Formula, Space group, Theory, Remark, Result, expt.
La3ScO6, No. 8, DFT (LDA), -, electron effective mass m* 2.38 m0, -
monoclinic indium monoselenide, -, HSE06@PBE, -, calculated bandgap energy 1.09 eV, InSe (phase not stated): band gap 1.2 eV
TiWN2, No. 166, PET-OMat-S (machine-learned potential), -, volume per atom 10.0 Å³ per atom, -
AlAg, R-3m, EAM (force field), doubtful: it relaxed to a cell whose proportions differ from the given one's by over 8%, lowest ω_opt(Γ) (< 0 if imaginary) 104.5 cm^-1, -